{"compound": "amorphous InGaZnO4 (a-InGaZnO4)", "system": "O atom (of those within 4 Å) whose 1s level changes most at an O vacancy holding one H (charge +1)", "method": "r²SCAN", "remark": "such values missed their lab check; a learned potential made the glass; some sites aren't minima in HSE06; some sites include a lasting rearrangement of the glass", "size of the quadrupole coupling C_Q of ¹⁷O (mean over the 4 sites where it's bonded to 1 In, 1 Ga and 2 Zn) [MHz]": 1.85, "size of the quadrupole coupling C_Q of ¹⁷O (mean over the 3 sites where it's bonded to 1 In and 3 Zn) [MHz]": 2.44}